Compound	Space group	Case	Theory	Remark	Result
monoclinic hafnia	P2_1/c	H–Y defect pair (H_i–Y_Hf), ground-state structure at each charge state q	HSEsol	not checked against measurements	relaxation volume of the defect with charge 0 6.6 Å³; strain derivative of the formation energy in charge state 0 under tensile biaxial strain in the (001) plane -161 meV/%; strain derivative of the defect formation energy under uniaxial tension along [100], charge state 0 -48 meV/%
4H-silicon carbide	-	C–C defect pair (C_i–C_i), ground-state structure at each charge state q	DD-r2SCAN	not checked against measurements	relaxation volume ΔV_rel of the +2 charge state, Fermi energy at the valence band edge 19.3 Å³; Ω_rel for q = +2 with EF at the conduction-band minimum 20.3 Å³; change in formation energy per unit tensile biaxial strain in the (001) plane for charge state +2 with the Fermi level at the valence band maximum -779 meV/%; strain sensitivity of the defect formation energy under [100] uniaxial tensile stress, signed minimum over orientations (q = +2, Fermi level at VBM) -417 meV/%; max. dE_f/dε over orientations (uniaxial stress ∥ [100], tensile ε > 0, q = +2, EF = E_VBM) -98 meV/%
alpha-aluminum oxide	-	N–Ge defect pair (N_O–Ge_Al), ground-state structure at each charge state q	DD-r2SCAN	not checked against measurements	relaxation volume of the defect with charge 0 3.1 Å³; strain derivative of the formation energy in charge state 0 under tensile biaxial strain in the (001) plane -95 meV/%; strain derivative of the defect formation energy for uniaxial stress along [100] (tensile strain positive), charge state 0, minimum over defect orientations -42 meV/%; dE_f/dε for uniaxial stress ∥ [100] (ε > 0 in tension, q = 0, max. over orientations) -23 meV/%
quartz (silicon dioxide)	P3_221	Li–C defect pair (Li_i–C_O), ground-state structure at each charge state q	DD-r2SCAN	not checked against measurements	relaxation volume of the defect with charge 0 11.7 Å³